Compound  Space group  Case  Functional  Result
Al1 Pt1  Pmma  -  HSE06  density of states within about 0.4 eV of the Fermi level 0.258 states/eV per atom; highest zone-centre vibration of the computed cell 305.5 cm⁻¹
Sc6InBi2S3  C2/m  on the lattice of Sc6InGa2S3  PBEsol  density of states within about 0.4 eV of the Fermi level 0.561 states/eV per atom
C2 Si1 Ti2 V1  P6₃mc  -  r2SCAN  density of states within about 0.4 eV of the Fermi level 0.385 states/eV per atom
Re2CoSn3  Cmmm  -  optPBE-vdW  density of states within about 0.4 eV of the Fermi level 0.987 states/eV per atom